r2SCAN meta-GGA predicts that H in hcp Ru at the symmetric tilt grain boundary with boundary plane (112̄1) and rotation axis [11̄00] (one impurity atom per 0.84 nm²) (remark: this method missed its lab check) has a solute trapping energy at the most stable trap site relative to an interstitial site in bulk Ru, negative if trapped of 0.01 eV.